{"compound": "Pb2ZrTiO6", "space_group": "Pmm2", "method": "PBEsol", "volume [Å³/atom]": 13.6}
{"compound": "orthorhombic Cu3LaBa2O7", "system": "(001) in-plane biaxial strain of -3%", "method": "r²SCAN", "remark": "doubtful", "energy relative to the unstrained cell [meV/atom]": 24.23}